We ran LAK on r2SCAN geometries on a Zn atom (bonded to 3 O and 1 H; to 4 O without the defect; 1.74 Å from the defect) at an O vacancy holding one H (charge +1; as H on metal; the missing O was bonded to 1 In, 1 Ga and 1 Zn; nearest metals Ga at 1.7 Å, Zn at 1.8 Å, In at 2.3 Å, Zn at 3.4 Å and In at 3.5 Å) in amorphous oxide with a metal composition of In:Ga:Zn = 5:1:3 (remark: such values missed their lab check; a learned potential made the glass; the sign means little, as η is near 1) and found that its C_Q (e²qQ/h) of ⁶⁷Zn is -20.5 MHz.

When a Zn atom (bonded to 4 O; 3.88 Å from the defect) (the lower in coupling of 2 such) at an O vacancy (charge 0; the missing O was bonded to 4 Zn; nearest metals Zn at 1.6 Å, Zn at 1.7 Å, Zn at 1.8 Å, Zn at 2.4 Å and Zn at 3.4 Å) in indium zinc oxide (amorphous, 1 In per 2 Zn) is calculated with LAK on r2SCAN geometries (remark: such values missed their lab check; a learned potential made the glass), the C_Q (e²qQ/h) of ⁶⁷Zn is 15.7 MHz.

When a Zn atom (bonded to 4 O at 1.94 to 2.10 Å) in amorphous oxide with a metal composition of In:Ga:Zn = 1:3:6 (defect-free quenched configuration #6) is calculated with LAK on r2SCAN geometries (remark: such values missed their lab check; a learned potential made the glass; the sign means little, as η is near 1), the C_Q (e²qQ/h) of ⁶⁷Zn is -14.9 MHz.

When a Zn atom (bonded to 4 O at 1.89 to 2.14 Å) in amorphous oxide with a metal composition of In:Ga:Zn = 2:3:1 (defect-free quenched configuration #8) is calculated with r2SCAN with semicore states (remark: such values missed their lab check; a learned potential made the glass), the C_Q (e²qQ/h) of ⁶⁷Zn is 27.0 MHz.

We ran LAK on r2SCAN geometries on a Zn atom (bonded to 4 O; 2.88 Å from the defect) at an O vacancy (charge +2; the missing O was bonded to 2 In and 2 Zn; nearest metals In at 2.2 Å, Zn at 2.5 Å, Zn at 2.5 Å, Zn at 2.9 Å and Zn at 3.2 Å) in amorphous In-Ga-Zn oxide (In:Ga:Zn = 5:1:6) (remark: such values missed their lab check; a learned potential made the glass; includes a lasting rearrangement of the glass) and found that its C_Q (e²qQ/h) of ⁶⁷Zn is -13.9 MHz.

We ran r2SCAN with semicore states on a Zn atom (bonded to 3 O at 1.82 to 1.96 Å) in gallium zinc oxide (amorphous, 1 Ga per 5 Zn) (defect-free quenched configuration #7) (remark: such values missed their lab check; a learned potential made the glass) and found that its C_Q (e²qQ/h) of ⁶⁷Zn is 57.1 MHz.

When a Zn atom (bonded to 4 O and 1 H; to 4 O without the defect; 1.90 Å from the defect) at an O vacancy holding one H (charge -1; as H on metal; the missing O was bonded to 2 Ga and 2 Zn; nearest metals Ga at 1.1 Å, Ga at 1.7 Å, Zn at 2.3 Å, Zn at 2.4 Å and Zn at 3.5 Å) in amorphous Ga-Zn oxide (Ga:Zn = 1:1) is calculated with r²SCAN (remark: such values missed their lab check; a learned potential made the glass; metals trap two of the electrons), the C_Q (e²qQ/h) of ⁶⁷Zn is 11.0 MHz and the quadrupole asymmetry parameter η is 0.17.

We ran LAK on r2SCAN geometries on a Zn atom (with a share of the trapped electrons; neighbours O at 2.01, 2.04 and 2.08 Å; nearest metal Zn at 2.50 Å; 1.87 Å from the defect) at an O vacancy with one H 3.9 Å away (charge -1; as H on metal; the missing O was bonded to 4 Zn; the metals nearest to the vacant site are Zn at 1.6 Å, Zn at 1.8 Å, Zn at 1.9 Å, Zn at 2.1 Å and Zn at 2.9 Å) in amorphous Ga-Zn oxide (Ga:Zn = 1:2) (remark: such values missed their lab check; a learned potential made the glass; it may ionize in a larger cell; metals trap two of the electrons, and in HSE06 such forms are almost never as stable as charge +1) and found that its C_Q (e²qQ/h) of ⁶⁷Zn is -17.2 MHz and its quadrupole asymmetry parameter η is 0.88.

When a Zn atom (bonded to 4 O and 1 H; to 5 O without the defect; 2.21 Å from the defect) at an O vacancy holding two H (charge 0; as two H on metals; the missing O was bonded to 2 In and 2 Zn; nearest metals Zn at 2.0 Å, In at 2.1 Å, Zn at 2.5 Å, In at 2.7 Å and In at 3.4 Å) in indium zinc oxide (amorphous, 1 In per 1 Zn) is calculated with LAK on r2SCAN geometries (remark: such values missed their lab check; a learned potential made the glass; the structure isn't a minimum in HSE06), the C_Q (e²qQ/h) of ⁶⁷Zn is 21.3 MHz.

We ran r²SCAN on a Zn atom (bonded to 4 O; 2.44 Å from the defect) at interstitial H (charge +1; as a hydroxyl; nearest metals Zn at 2.2 Å, Zn at 2.4 Å, In at 2.6 Å, Zn at 2.6 Å and Ga at 2.9 Å) in amorphous In-Ga-Zn oxide (In:Ga:Zn = 1:3:2) (remark: such values missed their lab check; a learned potential made the glass) and found that its C_Q (e²qQ/h) of ⁶⁷Zn is 13.5 MHz and its quadrupole asymmetry parameter η is 0.60.

We ran LAK on r2SCAN geometries on a Zn atom (bonded to 4 O; 3.91 Å from the defect) at interstitial H (charge -1; as H on metal; nearest metals Ga at 1.6 Å, Ga at 1.8 Å, Ga at 2.8 Å, In at 3.0 Å and Ga at 3.2 Å) in amorphous oxide with a metal composition of In:Ga:Zn = 1:2:1 (remark: such values missed their lab check; a learned potential made the glass; usually not the lowest form at this charge) and found that its C_Q (e²qQ/h) of ⁶⁷Zn is -18.1 MHz.

When a Zn atom (bonded to 4 O; 3.39 Å from the defect) at an O vacancy (charge +2; the missing O was bonded to 3 In; nearest metals In at 2.3 Å, In at 2.5 Å, In at 2.8 Å, In at 3.0 Å and In at 3.1 Å) in amorphous oxide with a metal composition of In:Ga:Zn = 4:1:1 is calculated with LAK on r2SCAN geometries (remark: such values missed their lab check; a learned potential made the glass), the C_Q (e²qQ/h) of ⁶⁷Zn is -25.8 MHz.